Computed values

Q: What does r²SCAN give for HfTeSe (P3m1)?
A: The formation energy is -1.3 eV per atom.

Q: What does r2SCAN+rVV10 give for Rb2Mg3Te4 (Ibam)?
A: The shear modulus is 10 GPa and the Young's modulus is 25 GPa.

Q: What does r²SCAN give for Tl5Pd3Na(0001) (P6/mmm)?
A: The surface energy is 0.2 J/m².

Q: What does PBEsol+DMFT at 600 K with no U on the anions, paramagnetic, at long wavelengths give for Rh8Fe3CoO16 (P-4m2) (double counting: following, bands: pbesol, kelvin: 600, wavelength: 633)?
A: The long-wave refractive index by DMFT is 2.93.

Task: estimate the TASK result for WYLa2O3N3 (P21).
Answer: calculated excess of the least direct gap over the band gap in TASK 0.12 eV

Q: What does r²SCAN give for Li2Zn3GeP4 (I-42m)?
A: The calculated least direct gap is 1.52 eV.

Q: What does the Boltzmann equation for a metal (on r2SCAN's electron-phonon coupling, with PBEsol's spin-orbit correction) give for NbHfC2 (R-3m) (spin-orbit: if heavy)?
A: The phonon-limited resistivity at 300 K is 21.56 μΩ cm, the phonon-limited resistivity at 300 K along the best direction in r2SCAN, with any correction for spin-orbit coupling is 19.77 μΩ cm, the ratio of the highest to the lowest resistivity by direction in r2SCAN, with any correction for spin-orbit coupling is 1.14, the mean free path of electrons at 300 K in r2SCAN, with any correction for spin-orbit coupling is 5.1 nm, the Drude lifetime of the electrons at 300 K in r2SCAN, with any correction for spin-orbit coupling is 6.7 fs and the resistivity at 300 K of a square wire 8 nm wide in r2SCAN, with any correction for spin-orbit coupling is 34.6 μΩ cm.

Q: What does r2SCAN+rVV10 give for LiY4Mg3 (Pmmm)?
A: The volume is 27 Å³ per atom.